Computed values

LaAgGa2 (space group R-3m, rhombohedral) was studied in vdW-DF2, where its resistivity–mean free path product in the basal plane equals 16.49 10⁻¹⁶ Ω m² and its bulk resistivity × MFP, c direction equals 20.73 10⁻¹⁶ Ω m².

Within PBEsol, MoIrGeSi (space group P4mm, tetragonal) is found to have a volume per atom of 13.9 Å³/atom.

Within r2SCAN+SOC, BaMg4Sn2Si (space group P4/mmm) is found to have a ΔE_f of -0.41 eV per atom.

Sc4As3S (space group Cmmm, orthorhombic) was studied in PBEsol, where its density of states within about 0.2 eV of the Fermi energy equals 0.234 states/eV per atom.

MgCuIn (space group I4mm, tetragonal) was studied in HSE06, where its density of states within about 0.2 eV of the Fermi energy equals 0.202 states/eV per atom.

Within HSE06+D3, Hf2ZrS3Se3 (space group P3m1, trigonal) (external pressure of 2 GPa) is found to have a lowest zone-centre optic mode frequency (negative when imaginary) of 20.87 1/cm.

BaCo2F6 (space group P-31m, trigonal) (+0.8% axial strain in the [11-20] direction) was studied in HSE06, where its magnetic moment per atom equals 0.67 μ_B/atom.

Within HSE06, Cd2HgZnS4 (space group Cm) is found to have a volume per atom of 24.1 Å³/atom.

LaHf2Cu3In6 (space group C2/m) was studied in AM05, where its calculated E_g equals 0.00 eV.

In3Al2P3As2 (space group R3m) was studied in HSE06, where its calculated E_g^dir equals 1.467 eV.

Sr2In3Sn (space group Cm, monoclinic) was studied in r2SCAN+SOC, where its density of states within about 0.2 eV of the Fermi energy equals 0.373 states/eV per atom.

TaMoCSe2 (space group P3m1) was studied in rVV10, where its bulk modulus B_0 equals 70 GPa.

Within HSE06, MnAu4 (space group I4/m, tetragonal) is found to have a magnetic moment per atom of 0.90 μ_B/atom. As measured, it has a saturation moment per atom of 0.83 μB (Ni4Mo type, extrapolated to 0 K).

Within HSE06, Li2MgTiSe4 (space group P2/m, monoclinic) (lattice parameters set to Li2MgZrSe4 values) is found to have a calculated E_g^dir of 0.943 eV.

Within PET-OMat-S+D3(BJ) (machine-learned potential), Y2H2ClI3 (space group P3m1, trigonal) is found to have an elastic stiffness coefficient c44 of 7.51 GPa and a ν_H of 0.252.

ordered Ba0.5Sr0.5HfO3 (space group Imm2, orthorhombic) was studied in MACE-MPA-0 (machine-learned potential), where its ΔE_f equals -3.53 eV per atom.